Simulation summary

At the MS-PBEl level, Ba₃WO₆ in C2/m, monoclinic (remark: doubtful: it includes the strain energy of another functional's geometry) shows a formation energy of -2.61 eV per atom.
According to LDA, L12 Pt₃Sn in Pm3̄m, cubic has a density of states within about 0.2 eV of the Fermi level of 0.311 states/eV per atom and a mean Fermi velocity of 3.062 10⁵ m/s.
According to HSEsol, the (110) surface of Fe6PtPdNi2 in P4mm (7.5 Å film) has a net magnetic moment of 2.12 μB per atom.
At the r²SCAN level, Ti₃MoPt in Cmcm, orthorhombic shows a formation energy of -0.58 eV per atom.
At the HSE06+D3(BJ) level, N substituting for Se (site 5 of 5) in ZrSSe in P3m1 (1 in 15) (remark: doubtful: it includes the strain energy of another functional's geometry) shows a substitution energy of 1.37 eV.
At the HSE level, a (010)-oriented CuGe₃As₄ surface in Pmn2₁, orthorhombic (13.3 Å thick) (remark: doubtful: it includes the strain energy of another functional's geometry) shows a surface energy of 0.55 J/m².
At the GGA-PBEsol level, CaRhP in P213 shows a density of states within about 0.4 eV of the Fermi level of 0.306 states/eV per atom, a shear modulus (Hill average) of 19.34 GPa, a Young's modulus (Hill average) of 54.55 GPa, an elastic constant C11 of 110.2 GPa, an elastic constant C12 of 97.09 GPa and an elastic constant C44 of 38.27 GPa.
At the HSE level, WO3 in Pbcn shows a computed widest gap near the Fermi level of 2.627 eV and a computed gap between filled and empty levels of 2.627 eV. When WO3 (P21/c) is measured, the band gap is 2.68 eV (bulk).
At the HSE level, a (010)-oriented Ti₃Se surface in Cmcm, orthorhombic (4.7 Å thick) (remark: doubtful: it includes the strain energy of another functional's geometry) shows a surface energy of 2.01 J/m².
According to PET-MAD-S 1.6 (machine-learned potential), ZrTi₂TaGe₂ in P4mm, tetragonal has a volume of 17.1 Å³ per atom.
According to SevenNet-0 (machine-learned potential), Li incorporated on the Fe sublattice (site 1 of 2) in FeSi₂ in Cmce, orthorhombic (site fraction 1/8) has a substitution energy of 1.73 eV.
At the GGA-PBEsol level, Ag incorporated on the Pt sublattice (next to 3 Ca, 3 In, 1 La and 4 Pt) in CaLaPt₄In₂ in P6̄m2, hexagonal (site fraction 1/16) (remark: doubtful) shows a substitution energy of 0.83 eV.
According to GGA-PBEsol, a (112̄0)-oriented PtSeTe surface in P3m1, trigonal (5.9 Å thick) has a surface energy of 0.86 J/m².
At the HSEsol level, Sc₄Rh₂NiGa in R3̄m, rhombohedral shows a computed band gap of 0.00 eV.
At the GGA-PBEsol level, Pd substituting for Cu in Ni2CuAl3 in P4/mmm (1 in 4) shows a density of states within about 0.4 eV of the Fermi level of 0.317 states/eV per atom.
According to GGA-PBEsol, F substituting for O (3-fold site) in Hf3TiO8 in P-43m (1 in 16) has a net spin moment of the cell of 1 μB and a largest spin moment on one atom of 0.340 μB.
At the r²SCAN level, a neutral vacant Ta site in TaRu₃B in Pm3̄m, cubic (35-site supercell) shows a density of states within about 0.4 eV of the Fermi level of 0.479 states/eV per atom.
According to HSE, a (110)-oriented K₅HBr₄ surface in I4/mmm, tetragonal (13.0 Å thick) has a computed band gap of 4.05 eV.
At the rVV10 level, Ge incorporated on the Bi sublattice (site 1 of 3) in Bi₃InSe₆ in Cm, monoclinic (site fraction 1/9) shows a substitution energy of 0.73 eV.
At the GGA-PBEsol level, Sn incorporated on the Ta sublattice in M'-GdTaO₄ (site fraction 1/4) shows a computed widest gap near the Fermi level of 3.373 eV and a computed gap between filled and empty levels of 0.000 eV.
According to LDA, the (11-20) surface of Ca4MgTe5 in R-3m (8.8 Å film) (remark: doubtful: it includes the strain energy of another functional's geometry) has a surface energy of 0.69 J/m².
At the GGA-PBEsol level, K2HgSnTe4 in I-42m shows a volume of 33.1 Å³ per atom.
At the GGA-PBEsol level, Ge₇S₃SeTe₃ in P1, triclinic shows a lattice constant a of 3.962 Å, a lattice constant b of 4.176 Å and a lattice constant c of 19.71 Å.
According to r²SCAN, a neutral vacant As site (site 3 of 3) in Ga₃Al₄As₇ in R3, rhombohedral (28-atom cell, μ_i = μ_i(pure element)) has a formation energy of 4.74 eV.
At the SevenNet-l3i5 (machine-learned potential) level, normal spinel MgAl₂O₄ shows a formation energy of -2.98 eV per atom. In the lab, it shows a formation enthalpy of -549.5 kcal/mol (spinel, 298.15 K, activity-corrected Al-Mg melt equilibrium).
At the HSE level, a (100)-oriented AlSb surface in P4₂/mnm, tetragonal (11.2 Å thick) shows an ionization potential of 5.35 eV. Experiment gives AlSb (phase not stated) an ionisation energy of 5.22 eV (photothreshold).
At the PBEsol+DMFT level, a neutral Ca self-interstitial in Ca₆VO₈ in I4/mmm, tetragonal (30-site supercell) shows a largest lasting moment of a d shell in the paramagnet of 1.967 μB and a largest instantaneous moment of a d shell of 2.169 μB.
According to PET-MAD-S 1.6 (machine-learned potential), a (112̄0)-oriented RhPd₂In₆ surface in P3̄m1, trigonal (8.9 Å thick) has a surface energy of 0.96 J/m².
At the GAM level, a (010)-oriented NaBi₂NbO₆ surface in P2₁/c, monoclinic (9.1 Å thick) (remark: doubtful: it includes the strain energy of another functional's geometry) shows a surface energy of 0.35 J/m².
According to BEEF-vdW, a neutral vacant Ca site in Ca₂Rh₃Zn in R3̄m, rhombohedral (24-atom cell, μ_i = μ_i(pure element)) (remark: doubtful: it includes the strain energy of another functional's geometry) has a formation energy of 2.34 eV.
At the OFR2 level, a neutral Pd vacancy in NbPdCu4 in F-43m (24-atom cell) shows a density of states within about 0.4 eV of the Fermi level of 0.598 states/eV per atom.
At the BEEF-vdW level, Gd incorporated on the La sublattice in LaPdSi in I4₁md, tetragonal (25% Gd doping) shows a density of states within about 0.4 eV of the Fermi level of 0.715 states/eV per atom, a spin polarisation near the Fermi level of -8.84 %, a net spin moment of the cell of 7.041 μB and a largest spin moment on one atom of 6.763 μB.